Simulation summary

crystal; symmetry; system; functional; remark; result
rhombohedral HfV₂MoO₆; R3; Ti_V defect (site 1 of 2), on 1 of 8 sublattice sites; r2SCAN-L; doubtful; substitution energy -4.87 eV
tetragonal Ti₂WAl; P4/mmm; -; PBEsol+DMFT; -; "maximum dynamically screened moment of a d shell in the paramagnetic state 0.076 Bohr magnetons; largest instantaneous d-shell magnetic moment 1.612 Bohr magnetons; mass enhancement m*/m 1.093"
AlAsO4; Cmmm; -; vdW-DF-cx; -; conduction-band effective mass 0.30 m₀
monoclinic Zn₂Si₂PAs₃; C2; Ge_P defect, on 1 of 4 sublattice sites; PBEsol; -; substitution energy 1.42 eV
orthorhombic GdSI; Pmmn; freestanding sheet, 1-layer-thick film; r2SCAN+D3(BJ); doubtful: it includes the strain energy of another functional's geometry; formation enthalpy -2.15 eV/atom
trigonal Ta₃V₈Au; P3m1; neutral Vac_Ta defect (next to 4 Ta and 12 V), pure-element reservoirs, 36-atom supercell; HSE06; doubtful: it includes the strain energy of another functional's geometry; defect formation enthalpy ΔHf 6.47 eV
rhombohedral NaHF₂; R-3m; Cd_Na defect, on 1 of 8 sublattice sites; optB88-vdW; doubtful; "M_tot per cell 0.125 Bohr magnetons; largest local spin magnetic moment μ_spin 0.072 Bohr magnetons"
orthorhombic KLiCu₂Cl₄ (001) surface; I222; film 8.0 angstroms in thickness; LDA; -; calculated lowest direct band-gap energy E_dir 2.459 eV
triclinic Pd₉PtAl₄; P1; pair arrangement: intermediate; PET-OMat-S (machine-learned potential); -; pair binding energy (negative = bound) -0.023 eV
orthorhombic Mg₃WN₃ (001) surface; Cmcm; film 4.4 angstroms in thickness; vdW-DF3-opt2; -; E_vac − E_VBM 3.21 eV
Te2As2Se; -; Sc substituting for Te in a sheet, 1 in 24; HSE06; doubtful; E_vac − E_CBM 4.90 eV
orthorhombic MoPd₇; Fmmm; Zn_Pd defect (next to 2 Mo and 10 Pd), on 1 of 28 sublattice sites; PBEsol; doubtful: it relaxed to a cell whose proportions differ from the given one's by over 8%; substitution energy -0.51 eV